r²SCAN predicts that the (001) surface of Nb2VCN2 (I4/mmm) (13.4 Å film) (remark: doubtful) has a specific surface energy of 0.61 J m⁻².